Computed values

formula & case & functional & remark & result \\
\hline
In on As's site near the interface of HfO2 on In-terminated InAs(001) & 8.2 Å into the InAs from interface 1, the upper cation-terminated (001) face of InAs against HfO2, at a site bonded to 4 In & TASK & one site in one model; one charge is only metastable; the same calculation in HSE06 missed its lab check & E(-1/-2) − E$_V$, with E$_V$ of InAs 0.89 eV \\
H_i near Al$_2$O$_3$/In-terminated InAs(001) & 2.1 Å into the InAs from interface 2, the lower cation-terminated (001) face of InAs against Al2O3, bonded to 1 As at charge +1, bonded to 1 In at charge -1 & r2SCAN & one site in one model; one charge is only metastable; includes a wider rearrangement of the stack; not converged with the cell's size; the same calculation in HSE06 missed its lab check & E(+1/-1) − E$_V$, with E$_V$ of InAs 0.64 eV \\